DFT results

optB88-vdW//rev-vdW-DF2 predicts that the reaction HCOOH* → HCO* + OH* on Ru(0001) precovered with 2.9 CH2CHCH2 per nm² (1.02 nm² cell) (remark: the same calculation in rev-vdW-DF2 missed its lab check on clean surfaces' barriers; any barrier to entering the layer is left out) has an apparent activation energy relative to the gas-phase reactant of -0.78 eV.

rev-vdW-DF2 gives the reaction MoH2(EtCp)2* → MoH2(EtCp)* + (EtCp)* on Mo(110) precovered with 9.1 H per nm² (slab cell with a surface area of 1.75 nm²) (remark: this method missed its lab check on clean surfaces' barriers; only an estimate, as no saddle converged) an apparent activation energy relative to the gas-phase reactant of -3.87 eV and a transition-state destabilisation relative to the clean surface, both energies referenced to the gas (positive = less stable) of 0.54 eV.

r2SCAN+rVV10//rev-vdW-DF2 predicts that the reaction HCOOH* → HCO* + OH* on Ir(111) precovered with 1.9 acac per nm² (1.61 nm² cell, acac: acetylacetonate) (remark: the same calculation in rev-vdW-DF2 missed its lab check on clean surfaces' barriers; any barrier to entering the layer is left out) has an apparent activation energy relative to the gas-phase reactant of -0.73 eV.

optB88-vdW//rev-vdW-DF2 gives the reaction Rh(CH2CHCHCH2)(Cp)* → Rh(cyclo[CCHCHCHCH])(CH2CHCHCH2)* + H* on Rh(111) precovered with 7.6 CO per nm² (slab cell with a surface area of 1.57 nm²) (remark: the same calculation in rev-vdW-DF2 missed its lab check on clean surfaces' barriers; the barrier may be too low, as DFT didn't follow the whole path) an apparent activation energy relative to the gas-phase reactant of -1.68 eV and a transition-state destabilisation relative to the clean surface, both energies referenced to the gas (positive = less stable) of 0.54 eV.